Computed values

monoclinic Y$_{2}$Cr$_{2}$CSi$_{2}$ (C2/m, monoclinic) / OFR2 (remark: doubtful: it includes the strain energy of another functional's geometry) / formation enthalpy: -0.60 eV per atom